Simulation summary

According to PBEsol, CdMnSe2 [Cm] has a smallest first-neighbour distance of selenium of 2.488 Å and a longest Se bond length in the first coordination shell of 2.636 Å.
At the LDA level, Cu2In2SSe3 [C2] shows a smallest first-neighbour distance of selenium of 2.377 Å and a longest Se bond length in the first coordination shell of 2.596 Å.
According to r2SCAN, HgSeSnTe [Pmm2] (+4.5% strain along the [010] axis, no transverse cell relaxation) (remark: doubtful) has a smallest first-neighbour distance of selenium of 2.691 Å.
At the PBE+D3(BJ) level, GaSbSe2Te [Cm] shows a smallest first-neighbour distance of selenium of 2.574 Å and a longest Se bond length in the first coordination shell of 2.933 Å.
According to PBEsol, AgGaSeTe [Cc] has a smallest first-neighbour distance of selenium of 2.442 Å and a longest Se bond length in the first coordination shell of 2.607 Å.
At the r2SCAN+D3(BJ) level, In8Te3Se3S2 [Pm] shows a smallest first-neighbour distance of selenium of 2.663 Å and a longest Se bond length in the first coordination shell of 2.686 Å.
At the PBE+D3(BJ) level, ZrPtS2Se2 [C2/m] shows a smallest first-neighbour distance of selenium of 2.557 Å and a longest Se bond length in the first coordination shell of 2.686 Å.
According to PBEsol, Ga6Se7 [P21/m] (remark: doubtful) has a smallest first-neighbour distance of selenium of 2.478 Å and a longest Se bond length in the first coordination shell of 2.766 Å.
At the PBE+D3(BJ) level, SnPt3Se8 [C2/m] shows a smallest first-neighbour distance of selenium of 2.526 Å and a longest Se bond length in the first coordination shell of 2.714 Å.
At the PBE level, Cr2FeS2Se2 [C2/m] shows a smallest first-neighbour distance of selenium of 2.473 Å and a longest Se bond length in the first coordination shell of 2.539 Å.
According to PBEsol, FeS2Se2Ti2 [C2/m] has a smallest first-neighbour distance of selenium of 2.368 Å and a longest Se bond length in the first coordination shell of 2.566 Å.
According to PBE+D3(BJ), HfSe4Zr [C2/m] has a smallest first-neighbour distance of selenium of 2.665 Å and a longest Se bond length in the first coordination shell of 2.686 Å.